DFT-HSE06 predicts that an interstitial F atom close to the interface between SiO$_2$ and Si(001) (model no. 2) (1.3 Å from interface 1 into the Si, q = +1: bonded to 2 Si, q = -1: bonded to 1 Si) (remark: one site in one model; a metastable level; includes a wider rearrangement of the stack; its rebonding leaves an atom further out short of a bond; the defect moves or rebonds away from this site; its depth differs with its charge; this method missed its lab check) has a transition level above valence band of Si (0/-1) of 0.44 eV, a transition level below conduction band of Si (0/-1) of 0.69 eV, a transition level above valence band of amorphous SiO2 (0/-1) of 4.20 eV and a transition level below conduction band of amorphous SiO2 (0/-1) of 3.27 eV.
DFT-r2SCAN gives a Ti atom occupying a Hf lattice site complexed with a Sr atom occupying a Hf lattice site in ordered Hf$_{0.5}$Zr$_{0.5}$O$_2$ in Pc (polar orthorhombic, layer-by-layer Hf/Zr ordering on (001), defect charge -2) (remark: such values missed their lab check) an initial-state O 1s binding-energy shift from the perfect crystal (mean over 2 atoms 3.1 Å from the defect's centre) of -0.61 eV, an initial-state O 1s binding-energy shift from the perfect crystal (one atom 3.2 Å from the defect's centre) of -0.22 eV, an initial-state O 1s binding-energy shift from the perfect crystal (one atom 3.7 Å from the defect's centre) of -0.15 eV, an initial-state O 1s binding-energy shift from the perfect crystal (one atom 3.8 Å from the defect's centre) of -0.18 eV, an initial-state O 1s binding-energy shift from the perfect crystal (one atom 3.9 Å from the defect's centre) of -0.26 eV and an initial-state O 1s binding-energy shift from the perfect crystal (one atom 4.0 Å from the defect's centre) of -0.67 eV.